wolframite-type ScTaO4, native Sc interstitial (Sc(i))
functional: r2SCAN with HSE06 band edges
ZPL position for hole capture by a center of charge +2: 4.18 eV
lattice reorganization energy λ (h⁺ capture, initial q = +2): 0.61 eV
mean energy of the phonons coupled to hole capture by a centre of charge +2: 73 meV
lower-bound estimate of the Huang–Rhys parameter S for hole trapping in charge state +2: 8.3
classical energy barrier for hole capture by multiphonon emission at charge +2: 5.21 eV
PL peak position for radiative hole capture by the +2 charge state: 3.57 eV

orthorhombic BaSi2O2N2 in No. 60, (010) face, N termination above Si, from the bulk band edges
functional: r2SCAN
ionization potential: 4.93 eV

monoclinic CuCrP2S6 in No. 14
functional: r2SCAN+rVV10
nearest-neighbour P–S distance: 2.01 Å
nearest-neighbour Cu–S distance: 2.19 Å
nearest-neighbour Cr–S distance: 2.43 Å

orthorhombic Ba2BN2F in No. 62, Be on the B site (Be(B))
functional: HSE06
(0/1-) defect level above the top of the valence band: 0.95 eV
(0/1-) defect level below the bottom of the conduction band: 2.75 eV

alpha-Al2O3 in No. 167, native O interstitial paired with an interstitial H atom (O(i)–H(i))
functional: HSE06
remark: the host may rearrange around H_i–O_i(+3); the host may rearrange around O_i(+2)
pair binding energy for H(i)^• + O(i)^•• -> (H(i)–O(i))^••• (isolated defects minus complex): -0.20 eV

rhombohedral Sr2O(CN2) in No. 166, antisite N on the O sublattice (N(O))
functional: r2SCAN with HSE06 band edges
(0/1-) defect level above the top of the valence band: 2.14 eV
(0/1-) defect level below the bottom of the conduction band: 2.77 eV

rhombohedral CaMg2Ni9 in No. 166, Ca and Mg on each other's sites, charge: 0
functional: r2SCAN
total energy change on exchanging the positions of two nearby atoms: 0.56 eV

orthorhombic TaCoSi in No. 62, (100) face, Ta termination above Ta and, on the other side, Co termination above Si
functional: r2SCAN
average surface energy: 3.30 J m⁻²
average tensile surface stress (τ_11 + τ_22)/2: 3.2 N/m

CaCu5-type LaNi5 in No. 191, La and Ni on each other's sites, charge: 0
functional: r2SCAN
total energy change on exchanging the positions of two nearby atoms: 4.49 eV

orthorhombic BaZnO2 in No. 63, (100) face, BaZnO2 termination above BaZnO2, from the bulk band edges
functional: r2SCAN
ionization potential: 4.23 eV

ilmenite MgSnO3, Al on the Mg site (Al(Mg))
functional: HSE06
remark: further charges may be stable
(1+/0) defect level above the top of the valence band: 4.47 eV
(1+/0) defect level below the bottom of the conduction band: 0.04 eV

A-type La2O3, interstitial H atom paired with Ge on the La site (H(i)–Ge(La))
functional: HSE06
remark: shallow levels aren't counted
upper limit of the stable charge-state range: 2 e